a fit to the RPA's screening (on r2SCAN's bands) gives MgCaTe₂ (R3̄m, rhombohedral) an inverse screening length μ of 1.18 Å⁻¹.